Crystal	Case	Method	Remark	Result
nitrogen vacancy (V_N) in the vicinity of the Al2SiO5/GaN(0001) interface	1.5 Å into the GaN from interface 1, the Ga face, (0001), of GaN against Al2SiO5, at a site bonded to 4 Ga	r²SCAN	one site in one model; the defect moves or rebonds away from this site; includes a wider rearrangement of the stack; not converged with the cell's size; the same calculation in HSE06 missed its lab check	E(+3/+1) − E_V, with E_V of GaN 1.80 eV
α-PdCl2(110)	reaction PdBr2* → Pd vacancy + PdBr2(g) at a top Pd atom (originally bonded to 4 Cl), 1.55 nm² cell	RPBE//r2SCAN+rVV10	not checked against measurements; another spin state is close in energy	etch product desorption energy 2.25 eV
α-cristobalite SiO2(101) with 4.9 single silanols per nm²	band of the bend of CH bonded to two C and Zr (mixed with the C-C stretch of CH bonded to two C and Zr; the highest in wavenumber of 6 such; 2 modes per cell) at the reacting site after the step O-SiMe3* + ZrCp(NMe2)3 → O-Zr(C5H5)(NMe2)2* + SiMe3(NMe2) (earlier: SiMe3(NMe2) binds at O-H and loses NMe2 as HNMe2), 1.6 nm² cell	r2SCAN+rVV10	such values missed their lab check in r2SCAN+rVV10; the product may have lower forms	harmonic wavenumber of the lowest mode in the band 1463 cm-1; max. harmonic freq. in the band 1469 cm-1
a-InGaZnO (In:Ga:Zn = 1:4:1)	Ga atom (bonded to 4 O; 3.49 Å from the defect) at an O vacancy holding one H (charge +1; as H on metal; the missing O was bonded to 1 In, 1 Ga and 1 Zn; nearest metals Ga at 1.9 Å, In at 2.1 Å, Zn at 2.2 Å, Ga at 3.5 Å and Zn at 3.6 Å)	r²SCAN	such values missed their lab check; a learned potential made the glass	gallium-71 quadrupolar coupling C_Q -14.7 MHz; asymmetry parameter η of the electric field gradient tensor 0.65